{"compound": "β-Ga2O3", "space_group": "C2/m, No. 12", "system": "Li_Ga defect, charge +1, spin 3/2, on the Ga site with 4 O at a mean 1.84 Å, about Cs symmetry, nucleus: O with 1 Li at 1.93 Å and 2 Ga at 2.03 Å, with the most spin", "method": "r²SCAN on HSE06 geometries", "remark": "the ground state is unsure; in a test radical the isotropic part was over 25% off the all-electron value", "isotropic ¹⁷O hyperfine constant A_iso [MHz]": -34.1, "electron–nuclear dipolar coupling constant T for ¹⁷O (A∥ = A_iso + 2T) [MHz]": -42.4}
{"compound": "pair of neutral Tc and Re atoms in vacuum", "system": "most stable electronic state found, E = 0 for the dissociated atoms", "method": "scalar-relativistic MP2", "remark": "not checked against measurements", "pair potential V(r) at r = 0.35 Å [eV]": 10745.5, "pair potential V(r) at r = 0.4 Å [eV]": 7358.4}
{"compound": "the reaction Ti(CH3)Cl3* + AlH2* → Ti(CH3)Cl2* + AlH2Cl* on Al-terminated Al3Ti(110)", "method": "RPBE//rev-vdW-DF2", "barrier height from the separately adsorbed reactants [eV]": 0.36}
{"compound": "cubic BN", "system": "B_i defect, total magnetic moment 0 μB for q = +3 and 1 μB for q = +2", "method": "HISS + one-dimensional multiphonon theory with HSE06 coupling", "remark": "one charge is never the lowest (negative U); one vibration describes it poorly; from an extrapolated curve; near or past the s-wave limit, so it only shows fast capture; such values missed their lab check badly, and real capture can be far faster", "electron-capture cross section of the +3 charge state at 300 K, direct multiphonon process [cm²]": 4.8e-13}
{"compound": "o-HfO2", "space_group": "Pca2_1, No. 29", "system": "Mg_Hf-Ta_Hf complex, charge 0, spin 1/2, about C1 symmetry, nucleus: O with 3 Hf at 2.01 to 2.22 Å, 2.58 Å from the atom with the most spin", "method": "HSE06 hybrid DFT", "remark": "this charge is never the stable one; the electron may be partly the host's own", "oxygen-17 hyperfine interaction tensor eigenvalue closest to zero [MHz]": -0.94, "oxygen-17 hyperfine interaction tensor eigenvalue with the middle absolute value [MHz]": -1.17, "largest-magnitude principal value of the ¹⁷O hyperfine tensor [MHz]": -36.9, "core contribution to the ¹⁷O Fermi contact term [MHz]": 9.96}
{"compound": "aqueous cleavage of the Si-As bond of SiH2(OH)-AsH2 (a cluster model of arsenic-doped silicon) by HF2⁻ with NH4⁺", "system": "associative mechanism, 3 additional explicit waters, preformed etchant complex at 1 mol/L", "method": "LC-ωPBE-D3(BJ)/SMD//B3LYP-D4", "remark": "this method missed its lab check", "free energy of activation ΔG_act (25 °C, max. rise from reactants or any prior minimum) [kJ mol⁻¹]": 50.7, "log₁₀(k_TST/s⁻¹) per bond (25 °C, [preassociated etchant] = 1 M)": 3.9}
{"compound": "gaseous ZnH(SH)", "system": "name: hydrido(sulfanyl)zinc", "method": "binary-encounter-Bethe (BEB) theory on G0W0 levels//ωB97X-D3(BJ)", "remark": "not checked against measurements", "total EI cross section (70 eV) [Å²]": 7.74, "total EI cross section (100 eV) [Å²]": 7.47, "total EI cross section (200 eV) [Å²]": 6.08, "total EI cross section (500 eV) [Å²]": 3.83, "total EI cross section (1000 eV) [Å²]": 2.44}
{"compound": "t-phase Hf0.75Zr0.25O2 (space group P42/nmc) with 6.25 cation% Si", "system": "no applied stress, one SQS realization with cell contents Hf23Zr7Si2O64", "method": "r²SCAN+rVV10", "remark": "not checked against measurements; the tetragonal cell is distorted, and is tetragonal only on average", "pseudocubic lattice parameter, shortest axis [angstrom]": 5.036, "length of the middle pseudocubic axis [angstrom]": 5.048, "maximum pseudocubic lattice parameter [angstrom]": 5.195}